Calculated properties

Compound	Case	Method	Remark	Impurity segregation energy with respect to the substitutional position in bulk Ru (negative = attractive) [eV]
zinc at the Σ13 (31-40)[0001] symmetric tilt boundary of hexagonal close-packed Ru	substituting on the most open Ru site, one solute atom per 0.83 nm²	r²SCAN	this method missed its lab check	-0.70